{"compound": "(110) Sc2IrCo surface", "space_group": "Fm-3m", "system": "11.1 Å film", "method": "optB88-vdW", "calculated band gap [eV]": 0.00}
{"compound": "(010) TiSn2 surface", "space_group": "Fddd", "system": "7.3 Å film", "method": "GGA-PBEsol", "calculated band gap [eV]": 0.00}
{"compound": "Ag7Al", "space_group": "I4/mmm", "method": "HSE06", "calculated band gap [eV]": 0.00}
{"compound": "InBiS", "space_group": "C2/m", "system": "atomically thin sheet, 5 layers", "method": "optB88-vdW", "calculated band gap [eV]": 0.71}